Task: estimate the RPBE ΔSCF on r2SCAN+rVV10 geometries result for a surface Ir atom (bonded to 9 Ir, and to O of the adsorbate; 1.2 Å below the adsorbate-free surface's top heavy atom) beside reacted MoOCl4 (split into Cl3MoO (on Ir and O) and Cl (on Ir)) on Ir(111) slab with a p(2×2) array of O adatoms in threefold fcc positions (¼ monolayer) (adsorbate coverage of 0.98 per nm²) (remark: its lab check passed, but had no case like this; other products may be lower).
Answer: core-level Ir 4f7/2 binding energy (from the Fermi level, calibrated to one measured line) 60.60 eV and core-level Ir 4f7/2 binding-energy shift (relative to the substrate's own line) -0.21 eV